Compound & Symmetry & Case & Method & Remark & Isotropic ⁶⁹Ga hyperfine coupling a [MHz] & Axial ⁶⁹Ga hyperfine coupling b (A∥ = a + 2b) [MHz] \\
\hline
zinc-blende GaAs & F-43m & vacancy of As, charge +2, spin 1/2, about C3v symmetry, nucleus: Ga with 4 As at 2.45 to 2.49 Å, 3.84 Å from the atom with the most spin, mean of 6 alike & PBEsol on HSE06 geometries & this charge is never the stable one; the isotropic part lacks core polarization & 32.4 & 1.43 \\
wurtzite GaN & P63mc & Ge on Ga's site next to a vacancy of Ga, charge 0, spin 1, about C1 symmetry, nucleus: Ga with 4 N at 1.93 to 1.96 Å, 3.33 Å from the atom with the most spin & DFT-HSE06 & the isotropic part lacks core polarization & -49.4 & 0.59 \\